hexagonal La2O3, Vac_{O}-Vac_{O} complex, charge -2, spin 1, on the O site with 6 La at a mean 2.73 Å and the O site with 4 La at a mean 2.39 Å, about Cs symmetry, nucleus: La with 6 O at 2.38 to 2.85 Å, 3.69 Å from the atom with the most spin by HSE (remark: hardly checked against measurements for such a metal; the orbital term is left out, and may be large; the isotropic part lacks core polarization) -> isotropic hyperfine constant a_iso of ¹³⁹La -38.1 MHz, b(¹³⁹La) (A∥ = a_iso + 2b) 3.70 MHz
CHCHCCO* → C2H2* + CCO* on Cu(111) by r2SCAN+rVV10//rev-vdW-DF2 (remark: not checked against measurements) -> energy of reaction with all species adsorbed separately 0.02 eV
amorphous indium gallium zinc oxide with an atomic ratio of In:Ga:Zn = 4:2:3, Ga atom (bonded to 4 O at 1.82 to 1.87 Å), defect-free, melt-quenched sample 5 by r2SCAN with semicore states (remark: such values missed their lab check; a learned potential made the glass) -> NQCC C_Q for Ga-71 14.3 MHz
antipolar Pbca-Hf0.5Zr0.5O2 with 6.25% of the host cations replaced by gallium and 1.56% of the oxygen sites left vacant to compensate, Hf15Zr15Ga2O63 SQS supercell, one configuration, matched to the polar phase's (111) plane at +3% biaxial strain, own lowest-energy orientation by GGA-PBEsol (remark: not checked against measurements) -> smallest pseudocubic lattice constant 5.072 angstrom, intermediate pseudocubic lattice constant 5.116 angstrom, max(apc, bpc, cpc) 5.270 angstrom
Al(C2H5)3Cl* + RuCl3* → Al(C2H5)2Cl* + Ru(C2H5)Cl3* on RuAl(100) (Al termination) by rev-vdW-DF2 (remark: this method puts whole depositions too far uphill; a pose with a barely broken bond is lower; a bond is so stretched that an adsorbate may be little more than its pieces) -> energy of reaction with all species adsorbed separately -1.00 eV
aluminum-doped SiGe (F-43m) with a dopant concentration of 8.7×10²⁰ atoms/cm³ (3.7% of the germanium replaced), chemically ordered alloy, periodic neutral impurities, r2SCAN lattice of the undoped host, spin-orbit coupling neglected by TASK on r2SCAN geometries (remark: the same calculation in HSE06 missed its lab check) -> calculated ΔEg on doping (host-like band edges) -0.073 eV
gas-phase dissociation Cu(OMe)⁺ → Cu + OCH3⁺ (rearranged) by ωB97M-V//ωB97X-D3(BJ) (remark: not checked against measurements) -> dissociation energy at 0 K 1.36 eV
gas-phase reaction Y(vinyl)Cl2 → YCl2 + vinyl by ωB97M-V//PBE0-D3(BJ) (remark: not checked against measurements) -> bond dissociation enthalpy at 298 K 349.1 kJ/mol, reaction free energy at 298 K and 1 bar 301 kJ/mol, reaction free energy at 500 K and 1 bar 267 kJ/mol, reaction free energy at 700 K and 1 bar 233 kJ/mol
H transfer from adsorbed N2H4 to adsorbed acac, giving Hacac* + NH2NH*, on Mo(321), Hacac: acetylacetone (enol), acac: acetylacetonate by rev-vdW-DF2 -> breaking N-H bond distance at the TS 1.43 angstrom, r(O···H) of the newly forming bond in the transition structure 1.18 angstrom, magnitude of the TS imaginary frequency with the slab atoms held fixed 897 cm⁻¹, transition-state net Bader charge of the adsorbate -1.65 e, ΔE_ZPE‡ for the forward reaction -0.15 eV
pristine α-Fe2O3(01-12), reaction Fe* + NbF5(g) → [1 Nb in Fe's place, with 2 F adsorbed]* + FeF3(g) at a top Fe atom (originally bonded to 5 O), 1.35 nm² surface cell by RPBE//r2SCAN+rVV10 (remark: not checked against measurements) -> reaction energy of the conversion 0.81 eV
RuCpEt(CO)2 adsorbed on amorphous HfO2 with 6.7 OH per nm², adsorbed without dissociation, 0.84/nm² by RPBE-D3//r2SCAN+rVV10 (remark: not checked against measurements; one small patch, and a learned potential made the glass) -> adsorption energy (negative if bound) -1.18 eV
oxygen vacancy near the a-ZrO2/a-Al2O3 interface, 0.6 Å from interface 2 in a-ZrO2, coordinated by 1 Al and 3 Zr by HSE (remark: one site in one model; a metastable level; this method missed its lab check) -> Fermi level above the amorphous ZrO2 VBM at which charge states +1 and 0 have equal formation energy 3.50 eV, (+1/0) charge transition level below the CBM of amorphous ZrO2 1.57 eV, Fermi level above the amorphous Al2O3 VBM at which charge states +1 and 0 have equal formation energy 3.10 eV, (+1/0) charge transition level below the CBM of amorphous Al2O3 2.34 eV